Calculated properties

| crystal | case | theory | remark | result |
|---|---|---|---|---|
| gas-phase dissociative electron attachment e⁻ + InH(NEt2) → InH⁻ + NEt2 | - | ωB97M-V//ωB97X-D3(BJ) | not checked against measurements | thermodynamic threshold energy at 0 K 0.77 eV |
| gas-phase reaction MgCl(NHtBu) → MgCl + NHtBu | - | a collision-limit estimate on r²SCAN-D4//PBE0-D3(BJ) | not checked against measurements | log10 of an upper bound on the high-pressure rate constant in s⁻¹ at 200 °C -14.4; log10 of an upper bound on the high-pressure rate constant in s⁻¹ at 300 °C -8.6; log10 of an upper bound on the high-pressure rate constant in s⁻¹ at 400 °C -4.6 |
| hydroxylated (010) face of beta-Ga2O3, originally bearing 5.8 terminal and 5.8 bridging OH per square nanometer, of which 11.6 per square nanometer are replaced by chlorine | reaction OH(surface) + HCl(g) → Cl(surface) + H2O(g), 1.37 nm² cell | HSE06//r²SCAN+rVV10 | not checked against measurements; a rebuilt layer, which a real surface needn't reach | ΔEr averaged over coverage from 0 to this value -0.03 eV; average reaction energy from 8.7 per nm² to this coverage 0.36 eV |
| gas-phase reaction Mg(acac)2(thf) → Mg(acac)2 + THF | acac: acetylacetonato, thf: tetrahydrofuran | ωB97M-V//PBE0-D3(BJ) | not checked against measurements | bond dissociation enthalpy at 298 K 56.8 kJ/mol; Gibbs free energy of reaction at 298 K and 1 bar 8 kJ/mol; Gibbs free energy of reaction at 500 K and 1 bar -27 kJ/mol; Gibbs free energy of reaction at 700 K and 1 bar -61 kJ/mol |
| Co impurity at the (20-21) symmetric tilt boundary with [1-210] tilt axis in hexagonal close-packed Ru | substituting for Ru 2.2 Å from the boundary plane, one solute atom per 0.72 nm² | r2SCAN | this method missed its lab check | E_seg vs. substitutional solute in bulk Ru (E_seg < 0: segregation favored) -0.16 eV |
| gaseous ZrPhCl2 | name: dichloro(phenyl)zirconium | ωB97M-V//ωB97X-D3(BJ) | not checked against measurements; a ground state's spin is unsure | adiabatic electron affinity (EA_a) 1.28 eV |
| the gas-phase dissociation ZrCl4(SMe2)⁻ → ZrCl4⁻ + Me2S | - | ωB97M-V//ωB97X-D3(BJ) | not checked against measurements | D(0 K) 0.54 eV |
| oxygen vacancy (V_O) close to the interface between amorphous HfO2 and amorphous SiO2 | 5.5 Å into the amorphous HfO2 from interface 1, at a site bonded to 3 Hf | TASK | one site in one model; the same calculation in HSE06 missed its lab check | thermodynamic charge-state transition energy (+1/0) measured from the valence band top of amorphous HfO2 4.10 eV |
| the gas-phase reaction RhCl3 → RhCl2 + Cl | - | ωB97M-V//PBE0-D3(BJ) | not checked against measurements; unsure, as CCSD(T) disagrees; a ground state's spin is unsure | 298 K enthalpy of reaction 190.3 kJ/mol |
| hydroxylated monoclinic HfO2(-111) surface with terminal and bridging OH densities of 2.3 and 2.3 nm⁻², respectively | reaction O-H* + SiH2(NEt2)2 → O-SiH2(NEt2)* + HNEt2 (first ligand exchange), 1.31 nm² cell | ωB97M-V//r²SCAN+rVV10 | r2SCAN+rVV10 missed its lab check on barriers; a barrierless path may exist; a higher saddle may lie on the way; a lower path may exist; the by-product is still bonded; the reference surface relaxed to a lower form | reverse activation energy from the adsorbed products 0.25 eV |
| antiparallel bilayer of MoSi2N4 in AbBcBbA AcCbCcA stacking | sites lettered from the bottom, anions in capitals | optB86b-vdW | not checked against measurements; sensitive to the choice of valence shells | energy relative to AbBcBbA BaAcAaB stacking 74.29 meV per unit cell; vdW gap d_vdW (atomic plane to atomic plane) 3.441 Å |
| clean NiSi(010) surface (indexed in Pnma with b as the shortest axis) | C atom (bonded to H and 2 C, and to Si of the surface; one of 3 alike) of intact adsorbed benzene, coverage 0.89 per nm² | r²SCAN+rVV10 | the thin slab distorts; the surface is metastable, as it has a lower form | bond length d(C-H) 1.09 Å; minimum C–C bond length 1.42 Å; longest C-C bond distance 1.50 Å; C–Si(surf) bond length 2.06 Å; height h above the top non-H atom of the adsorbate-free slab 2.0 Å |